Calculated properties

SrRhNiSb₂ (No. 129) | SevenNet-l3i5 (machine-learned potential) | bulk modulus B_0 86 GPa
YLuNi₄Sb₂ (No. 187), 1 + 1 superlattice | PET-OMat-S (machine-learned potential) | bulk modulus B_0 114 GPa
CdSiO₃ (No. 221) | AFQMC | bulk modulus B_0 259 GPa
Rh₄Cu (No. 139) | MACE-MPA-0 (machine-learned potential) | bulk modulus B_0 221 GPa